First-principles data

According to RPBE at r²SCAN's lattice, a pair made of a phosphorus dopant on a tellurium site and a vacant cadmium site in zinc-blende CdTe (F-43m) (charge -2, C3v symmetry, local vibrational mode: the highest of 2, 2-fold degenerate) has a harmonic wavenumber (64-site cell, one k-point) of 298 cm-1.